Computed values

When the (110) surface plane of B2 PdAl (10.8-Å-thick slab) is calculated with PW91, the theoretical band gap is 0.00 eV.